Calculated properties

Q: What does r2SCAN+rVV10 give for PrPdSb₂ (P4/nmm, no. 129)?
A: The unscreened free-electron (Drude) plasma energy is 4.00 eV, the lowest principal unscreened plasma frequency is 2.38 eV, the energy of the lowest-lying plasmon is 15.26 eV, the −ε1/ε2 at 633 nm is 0.35, the solar-weighted absorptance of an optically thick sample is 40 % and the T_vis of a 10 nm film is 39 %.

Q: What does DFT (r2SCAN) give for BaSr₂Pt₂ (P4/mbm, no. 127)?
A: The interband contribution to ε2 at 3 eV is 8.3 and the interband contribution to ε2 at 5 eV is 4.8.

Q: What does DFT (r2SCAN) give for Na₄Pa₃TaN₈ (R3̄m, no. 166)?
A: The minimum Ta–N interatomic distance is 2.16 angstrom, the minimum Pa–N interatomic distance is 2.26 angstrom and the minimum Na–N interatomic distance is 2.63 angstrom.

Q: What does DFT (r2SCAN) give for SrPdInGa (R3m, no. 160)?
A: The D(EF) is 0.54 per eV per atom.

Task: estimate the DFT (r2SCAN) result for Ti3Cu4Sn4 (Immm).
Answer: Ti 3d PDOS at EF (states/eV/Ti atom) 1.03, Cu 3d PDOS at EF (states/eV/Cu atom) 0.054, Sn 5s PDOS at EF (states/eV/Sn atom) 0.010 and Sn 5p PDOS at EF (states/eV/Sn atom) 0.12

Task: estimate the r2SCAN+U+rVV10 result for CsCaMnCl₅ (C2/c, no. 15).
Answer: m(Mn) 4.35 μB

Task: estimate the r2SCAN+rVV10 shifted to the HSE06 gap result for C25H27N3O4 (P1).
Answer: photon energy at which the direct absorption coefficient reaches 1 μm⁻¹ 3.29 eV, computed absorption onset relative to the band gap 0.15 eV, photon energy at which the direct absorption coefficient reaches 10 μm⁻¹ 4.45 eV, coefficient of direct absorption for 589 nm light 0.00 per μm and ideal solar cell efficiency for a 0.5 μm thick absorber with direct absorption only 2.5 %

Q: What does r2SCAN+rVV10 give for C₁₆H₁₄BrNO₂ (P2₁, no. 4)?
A: The ΔE(VB1–VB2) is 0.00 eV.